Computed values

| formula | symmetry | functional | remark | energy of mixing ΔE_mix (reference states: InAl5N6 and InB5N6, both in space group Cm) [meV/atom] |
|---|---|---|---|---|
| InAl4BN6 | Cm | DFT (r2SCAN) | doubtful: it includes the strain energy of another functional's geometry | 108.3 |
| InAl2B3N6 | Cm | DFT-PBE | doubtful: it includes the strain energy of another functional's geometry | 241.1 |